{"formula": "Tl2Pb7 intermetallic", "sg": "P-31m", "xc": "r²SCAN", "plasma energy [eV]": 7.29, "RMS Fermi velocity [×10⁵ m/s]": 11.3, "interconnect figure of merit ρλ [×10⁻¹⁶ Ω m²]": 10.8, "lowest Drude plasma frequency [eV]": 7.20, "largest principal value of ωp [eV]": 7.33, "resistivity–mean free path product along the best axis [×10⁻¹⁶ Ω m²]": 10.7}
{"formula": "LiSrSnN", "sg": "I4mm", "xc": "r²SCAN", "plasma energy [eV]": 4.36, "RMS Fermi velocity [×10⁵ m/s]": 8.44, "interconnect figure of merit ρλ [×10⁻¹⁶ Ω m²]": 22.4, "lowest Drude plasma frequency [eV]": 1.53, "largest principal value of ωp [eV]": 5.23, "resistivity–mean free path product along the best axis [×10⁻¹⁶ Ω m²]": 15.7}
{"formula": "Hf6PdGe2", "sg": "P-62m", "xc": "r²SCAN", "plasma energy [eV]": 3.47, "RMS Fermi velocity [×10⁵ m/s]": 3.55, "interconnect figure of merit ρλ [×10⁻¹⁶ Ω m²]": 15.3, "lowest Drude plasma frequency [eV]": 2.08, "largest principal value of ωp [eV]": 5.24, "resistivity–mean free path product along the best axis [×10⁻¹⁶ Ω m²]": 7.03}
{"formula": "Ag5Zn2Ga4", "sg": "C2/m", "xc": "r²SCAN", "plasma energy [eV]": 5.75, "RMS Fermi velocity [×10⁵ m/s]": 9.15, "interconnect figure of merit ρλ [×10⁻¹⁶ Ω m²]": 14.6, "lowest Drude plasma frequency [eV]": 5.22, "largest principal value of ωp [eV]": 6.22, "resistivity–mean free path product along the best axis [×10⁻¹⁶ Ω m²]": 13.4}
{"formula": "V3Cr3B8 (vanadium chromium boride)", "sg": "Pmm2", "xc": "r²SCAN", "plasma energy [eV]": 2.64, "RMS Fermi velocity [×10⁵ m/s]": 2.46, "interconnect figure of merit ρλ [×10⁻¹⁶ Ω m²]": 19.0, "lowest Drude plasma frequency [eV]": 2.30, "largest principal value of ωp [eV]": 3.00, "resistivity–mean free path product along the best axis [×10⁻¹⁶ Ω m²]": 14.6}
{"formula": "Sc6Cu2Zn intermetallic", "sg": "Immm", "xc": "r²SCAN", "plasma energy [eV]": 1.51, "RMS Fermi velocity [×10⁵ m/s]": 1.56, "interconnect figure of merit ρλ [×10⁻¹⁶ Ω m²]": 37.3, "lowest Drude plasma frequency [eV]": 1.31, "largest principal value of ωp [eV]": 1.72, "resistivity–mean free path product along the best axis [×10⁻¹⁶ Ω m²]": 30.4}
{"formula": "Sr2ScRh4As3 (strontium scandium rhodium arsenide)", "sg": "P-4m2", "xc": "r²SCAN", "plasma energy [eV]": 2.72, "RMS Fermi velocity [×10⁵ m/s]": 3.83, "interconnect figure of merit ρλ [×10⁻¹⁶ Ω m²]": 27.2, "lowest Drude plasma frequency [eV]": 2.64, "largest principal value of ωp [eV]": 2.87, "resistivity–mean free path product along the best axis [×10⁻¹⁶ Ω m²]": 25.8}
{"formula": "SrPb2OsO6 (strontium lead osmium oxide)", "sg": "P21/c", "xc": "r²SCAN", "plasma energy [eV]": 1.20, "RMS Fermi velocity [×10⁵ m/s]": 1.89, "interconnect figure of merit ρλ [×10⁻¹⁶ Ω m²]": 69.9, "lowest Drude plasma frequency [eV]": 1.02, "largest principal value of ωp [eV]": 1.35, "resistivity–mean free path product along the best axis [×10⁻¹⁶ Ω m²]": 59.5}
{"formula": "Mg3RhIn", "sg": "Cmcm", "xc": "r²SCAN", "plasma energy [eV]": 4.34, "RMS Fermi velocity [×10⁵ m/s]": 6.66, "interconnect figure of merit ρλ [×10⁻¹⁶ Ω m²]": 18.7, "lowest Drude plasma frequency [eV]": 3.42, "largest principal value of ωp [eV]": 5.52, "resistivity–mean free path product along the best axis [×10⁻¹⁶ Ω m²]": 12.8}
{"formula": "ordered SrIn2.5Al1.5", "sg": "P-4m2", "xc": "r²SCAN", "plasma energy [eV]": 3.84, "RMS Fermi velocity [×10⁵ m/s]": 8.45, "interconnect figure of merit ρλ [×10⁻¹⁶ Ω m²]": 31.0, "lowest Drude plasma frequency [eV]": 1.84, "largest principal value of ωp [eV]": 4.52, "resistivity–mean free path product along the best axis [×10⁻¹⁶ Ω m²]": 22.9}
{"formula": "Ba2Ir3Sn5", "sg": "Ibam", "xc": "r²SCAN", "plasma energy [eV]": 2.48, "RMS Fermi velocity [×10⁵ m/s]": 3.58, "interconnect figure of merit ρλ [×10⁻¹⁶ Ω m²]": 30.5, "lowest Drude plasma frequency [eV]": 2.22, "largest principal value of ωp [eV]": 2.72, "resistivity–mean free path product along the best axis [×10⁻¹⁶ Ω m²]": 26.8}
{"formula": "Ni2S (nickel sulfide)", "sg": "Cmc21", "xc": "r²SCAN", "plasma energy [eV]": 2.97, "RMS Fermi velocity [×10⁵ m/s]": 2.73, "interconnect figure of merit ρλ [×10⁻¹⁶ Ω m²]": 17.1, "lowest Drude plasma frequency [eV]": 2.47, "largest principal value of ωp [eV]": 3.71, "resistivity–mean free path product along the best axis [×10⁻¹⁶ Ω m²]": 11.8}
{"formula": "BaZn2GaSi (barium zinc gallium silicide)", "sg": "I4mm", "xc": "r²SCAN", "plasma energy [eV]": 4.48, "RMS Fermi velocity [×10⁵ m/s]": 7.04, "interconnect figure of merit ρλ [×10⁻¹⁶ Ω m²]": 18.4, "lowest Drude plasma frequency [eV]": 3.67, "largest principal value of ωp [eV]": 4.83, "resistivity–mean free path product along the best axis [×10⁻¹⁶ Ω m²]": 16.8}
{"formula": "La2MnNi9 intermetallic", "sg": "Cmmm", "xc": "r²SCAN", "plasma energy [eV]": 3.41, "RMS Fermi velocity [×10⁵ m/s]": 3.17, "interconnect figure of merit ρλ [×10⁻¹⁶ Ω m²]": 15.4, "lowest Drude plasma frequency [eV]": 3.19, "largest principal value of ωp [eV]": 3.53, "resistivity–mean free path product along the best axis [×10⁻¹⁶ Ω m²]": 13.9}
{"formula": "ZrTi4Cu intermetallic", "sg": "P4/mmm", "xc": "r²SCAN", "plasma energy [eV]": 3.28, "RMS Fermi velocity [×10⁵ m/s]": 2.94, "interconnect figure of merit ρλ [×10⁻¹⁶ Ω m²]": 14.7, "lowest Drude plasma frequency [eV]": 3.16, "largest principal value of ωp [eV]": 3.34, "resistivity–mean free path product along the best axis [×10⁻¹⁶ Ω m²]": 13.7}
{"formula": "Rh5Ge3 (rhodium germanide)", "sg": "Pbam", "xc": "r²SCAN", "plasma energy [eV]": 2.52, "RMS Fermi velocity [×10⁵ m/s]": 2.37, "interconnect figure of merit ρλ [×10⁻¹⁶ Ω m²]": 20.1, "lowest Drude plasma frequency [eV]": 1.98, "largest principal value of ωp [eV]": 2.83, "resistivity–mean free path product along the best axis [×10⁻¹⁶ Ω m²]": 16.2}